the gas-phase dissociation S(OH)(OtBu) → S(OH) + OtBu was studied in ωB97M-V//ωB97X-D3(BJ) (remark: not checked against measurements), where its bond dissociation energy at 0 K equals 2.83 eV.

The reaction Y* + F* + H2(g) → YH* + HF(g) at a top Y atom (originally bonded to 3 O and 3 F) on fluorine-terminated bixbyite-type Y₂O₃(111) with a F surface density of 3.1 nm⁻² (1.94 nm² cell) was studied in rev-vdW-DF2//r2SCAN+rVV10 (remark: not checked against measurements), where its reaction energy of the ligand's uptake equals 2.38 eV.